DFT results

1. Cr₃VAl₄ (P4/mmm, tetragonal): r²SCAN density 4.612 g/cm³, mean distance to the nearest neighbour 2.631 Å, lattice constant a 3.009 Å, lattice constant c 12.52 Å, mean distance from the V site to its 8 nearest neighbours 2.704 Å
2. Zr₅Se₄ (I4/m, tetragonal): BEEF-vdW (remark: doubtful: it includes the strain energy of another functional's geometry) energy of formation -1.10 eV/atom
3. Ca₃Ga₂O₆ (I4/mmm, tetragonal): HSE06 calculated band gap 3.25 eV
4. Hf₄Au₄BiSb₃ (Fmm2, orthorhombic): HSE06+D3(BJ) volume 22.1 Å³/atom
5. ordered Rb₁.₅Na₀.₅AgBi (Pm, monoclinic): PET-OMat-S (machine-learned potential) (remark: without LO-TO splitting) top optical phonon 155 cm-1
6. CHN5O3 (Cc), -2.4% uniaxial strain along [001]: LDA hole mass (harmonic mean over directions) 4.020 m_e
7. Ag12AuSb3 (Fmm2): HSE06 calculated band gap 0.00 eV
8. BaAl2TiO6 (R3), R3 order with 33% unlike pairs: HSE06 energy of formation -3.12 eV/atom
9. ordered GaAs₀.₈₇₅Sb₀.₁₂₅ (R3, rhombohedral): MACE-MPA-0+D3(BJ) (machine-learned potential) energy of formation -0.19 eV/atom
10. SrHfO₃ (P4mm, tetragonal): PBEsol volume 13.8 Å³/atom
11. Mo₄Cr₃WMn₄In₄ (P4̄3m, cubic): TM (remark: doubtful) density of states within about 0.4 eV of the Fermi level 0.773 states/eV per atom, spin polarisation near the Fermi level -52.26 %, largest spin moment on one atom 1.702 μB
12. CaSi4O4 (I41/amd): MACE-MPA-0 (machine-learned potential) energy of formation -1.31 eV/atom
13. TaS₂, sheet, uniaxial strain of -1.2% in the sheet plane, transverse to the shortest primitive vector: WC work function 6.04 eV
14. CaPbP2O8 (C2/c): LDA calculated smallest direct gap 1.446 eV
15. WAu5 (P-62m), -1.2% biaxial strain in the (0001) plane: r²SCAN calculated band gap 0.00 eV
16. TiVCr₂N₄ (Pmmm, orthorhombic): MACE-MPA-0 (machine-learned potential) volume 8.6 Å³/atom